Q: What does DFT-HSE06 give for the (11-20) surface of CdZn3Se2Te2 (space group R3m) (6.3 Å film)?
A: The mean distance to the closest neighbouring atom is 2.514 angstrom, the slab thickness d between the centres of the outermost atoms is 4.735 angstrom and the minimum nearest-neighbour distance is 2.393 angstrom.

Task: estimate the DFT-HSE06 result for tin replacing indium in Nb<sub>3</sub>In (space group P4/mmm) (1 in 8).
Answer: substitution energy -0.35 eV

Task: estimate the r2SCAN+rVV10 result for K3CrO8 (space group I-42m).
Answer: maximum local spin moment 1.114 Bohr magnetons

Q: What does r2SCAN+D3(BJ) give for a neutral Pt vacancy (next to 1 S and 5 Se) in TaPt2SSe5 (space group Cm) (36-atom cell, from the pure elements) (remark: doubtful: a reported test of magnetic order or of stability may not show what is said of it)?
A: The energy of formation is 1.22 eV.